| formula | system | method | remark | minimum adsorbate–surface H–Al distance [Å] |
|---|---|---|---|---|
| atomic H adsorbed on Al-terminated θ-CuAl2(001) precovered with 9.6 Cl per nm² | 1.46 nm² of surface per periodic cell | rev-vdW-DF2 | the surface itself rearranges; the layer has a lower arrangement that the search missed; may include a further rebuilding of the surface | 1.82 |